[transition-state theory on optB88-vdW//r2SCAN+rVV10] clean TiN (100) facet, reaction [CH3S]* + Ru(tmm)(CO)3 → [CH3S]Ru(tmm)(CO)2* + CO (Ru(tmm)(CO)3 = tricarbonyl(trimethylenemethane)ruthenium) at a full inhibitor layer of methanethiol (bound by MeSH → CH3S* + ½ H2; 6.2 per nm²), less one molecule per cell,, at a gas pressure of 10 Pa, in a 1.78 nm² simulation cell (remark: not checked against measurements; an unconfirmed saddle; with estimated vibrations): Arrhenius E_a of the reaction from the adsorbed state at 250 °C = 1.65 eV, lg(k/s⁻¹) for the reaction starting from the adsorbed state, 250 °C = -4.6, log10 k_r (reverse reaction, k_r in s⁻¹) at 250 °C = 11.5, base-10 logarithm of the reactive sticking coefficient, 250 °C = -19.2
[transition-state theory on ωB97M-V//r2SCAN+rVV10] amorphous SiO₂ with 4.1 OH/nm², reaction O-H* + Ru(dmpd)2 → O-Ru(dmpd)* + Hdmpd (Ru(dmpd)2 = bis(2,4-dimethylpentadienyl)ruthenium) at a full inhibitor layer of acetic acid (bound by AcOH + OH* → C2H3O2* + H2O; 3.4 per nm²), at a gas pressure of 10 Pa, in a 1.45 nm² simulation cell (remark: not checked against measurements; from a constrained structure, not a true saddle; one patch of a glass that a learned potential made; the slab has a lower form; with estimated vibrations): Arrhenius E_a of the reaction from the adsorbed state at 250 °C = 1.45 eV, lg(k/s⁻¹) for the reaction starting from the adsorbed state, 250 °C = -0.4, log10 k_r (reverse reaction, k_r in s⁻¹) at 250 °C = 9.4, base-10 logarithm of the reactive sticking coefficient, 250 °C = -12.1